GGA-PBEsol run on CuMn3Ni2 in P3m1 finished: net spin moment = 0.09 μB/atom
r²SCAN run on Al10NbRu2TaTi2 in I4/mmm finished: density of electronic states g(E) within roughly 0.4 eV on either side of the Fermi level = 0.606 states/eV per atom
GGA-PBEsol run on AuCaGa6 in P4/mmm, under biaxial strain of -1.5% in the (001) plane finished: calculated bandgap = 0.00 eV
r²SCAN run on defect chalcopyrite cadmium aluminum selenide, +1.6% (001) biaxial strain, out-of-plane dimension fixed (remark: doubtful) finished: m_h* (harmonic average over directions) = 1.893 m0
r²SCAN run on AlCd2MgSc8Zn4 in P2/m finished: heat of formation = -0.35 eV atom⁻¹
GGA-PBEsol run on Nb7Ni in R-3m finished: average volume per atom = 16.7 A^3/atom
rev-vdW-DF2 run on Hf3VSe8 in R-3m finished: mass per unit volume = 6.923 g/cm3, average nearest-neighbor distance ⟨d_NN⟩ = 2.603 Å, a-axis length = 7.300 Å, cell length c = 18.99 Å, average distance from the Se site to its 3 nearest neighbors = 2.635 Å
PET-OMAD-S (machine-learned potential) run on Mg3S5SeZn3 in P1, -1.2% axial strain in the [100] direction finished: strain-induced change in total energy = 0.609 meV/atom, σ (uniaxial, tension positive) = -0.738 GPa
r²SCAN run on Be2HgZn2Se5 in R3m, -0.75% uniaxial strain along [11-20] finished: average electron effective mass = 0.16 m0
PBEsol+DMFT run on Fe6N in P-31m finished: largest long-lived d-shell local moment in the paramagnetic state = 1.236 μ_B, largest equal-time local magnetic moment of any d shell = 2.158 μ_B, mass enhancement factor = 2.916
TASK run on CaO6SeSn in P312 finished: average electron effective mass = 0.67 m0
HLE17 run on AgO2Sr in Cmmm finished: density of electronic states g(E) within roughly 0.2 eV on either side of the Fermi level = 0.272 states/eV per atom